Computed values

Co9TiTa2 [P-3m1, trigonal] by rSCAN → electronic density of states near the Fermi level (within about 0.4 eV) 0.962 states/eV per atom
Y2C3 [I-43d], +2.25% biaxial strain in the (001) plane by RPBE+SOC → electronic density of states near the Fermi level (within about 0.4 eV) 0.364 states/eV per atom
Zr10Al3Sb3 [P-62m], +2.4% biaxial strain in the (0001) plane by LAK → electronic density of states near the Fermi level (within about 0.4 eV) 0.536 states/eV per atom
Al8AgNiIr2 [C222, orthorhombic] by DFT-PBEsol → electronic density of states near the Fermi level (within about 0.4 eV) 0.431 states/eV per atom
VNb3O8 [C2/m, monoclinic] by WC → electronic density of states near the Fermi level (within about 0.4 eV) 0.479 states/eV per atom, spin polarization P close to the Fermi level 27.82 %, max. atomic spin moment ms 1.816 μB
Fe [Fm-3m, cubic], no spin by DFT-PBE → electronic density of states near the Fermi level (within about 0.4 eV) 1.727 states/eV per atom, total energy with respect to the ferromagnetically initialised solution 10.33 meV per Fe atom
Mo5WN6 [C2/m, monoclinic], +2.25% shear strain between [100] and [001] by WC → electronic density of states near the Fermi level (within about 0.4 eV) 0.484 states/eV per atom
Fe3SSe2 [P-3m1, trigonal] by DFT (LDA) → electronic density of states near the Fermi level (within about 0.4 eV) 1.220 states/eV per atom, spin polarization P close to the Fermi level -48.98 %, max. atomic spin moment ms 2.846 μB
Ta2CN [Imm2, orthorhombic], Imm2 order with 75% unlike pairs by DFT-PBE → electronic density of states near the Fermi level (within about 0.4 eV) 0.484 states/eV per atom
InAu3O2 [Pmma] by DFT (r2SCAN) → electronic density of states near the Fermi level (within about 0.4 eV) 0.161 states/eV per atom
Cu4Ga4S3Se5 [P3m1] by PBE+D3(BJ) → electronic density of states near the Fermi level (within about 0.4 eV) 0.417 states/eV per atom
NiCo2S4 [Fd-3m], +0.75% biaxial strain in the (001) plane by DFT-PBEsol → electronic density of states near the Fermi level (within about 0.4 eV) 0.531 states/eV per atom, E(ε) − E(0) 1.142 meV atom⁻¹, average in-plane stress (tensile positive) 1.826 GPa